Computed values

the yttrium indium selenide Y$_2$InSe in R$\bar{3}$m was studied in MS-PBEl, where its formation energy from the elements equals -1.17 eV/atom.
Within PET-OMAD-S (machine-learned potential), the gold silver selenide AuAgSe$_4$ in P2/c is found to have a bulk elastic modulus of 42 GPa.
the cadmium nickel tin selenide CdNiSnSe$_4$ in I$\bar{4}$ (on the lattice of CdZnSnSe4) was studied in PBEsol, where its calculated bandgap equals 0.00 eV.
Within HISS+SOC, CaRhCu$_4$ intermetallic in F$\bar{4}$3m (on the lattice of CaAgCu4) is found to have a calculated bandgap of 0.00 eV.